DFT results

Compound  System  Theory  Remark  Zr 3d5/2 core-level binding energy (CLBE, from the surface's pre-adsorption vacuum level, aligned to one measured peak) [eV]
hydroxyl-covered monoclinic ZrO2(001) with a bridging OH density of 7.5 × 10¹⁴ cm⁻²  surface Zr atom (bonded to 6 O, and to N of the adsorbate; 1.0 Å below the adsorbate-free surface's top heavy atom) beside the adsorbed product of the step O-H* + Zr(NMe2)4 → O-Zr(NMe2)3* + HNMe2, areal coverage of 0.93 per square nanometer  r²SCAN ΔSCF on r²SCAN+rVV10 geometries  its lab check passed, but had no case like this; its calibration, in a metal, may not carry over; the product may have lower forms; less sure for a transition metal in a compound  186.48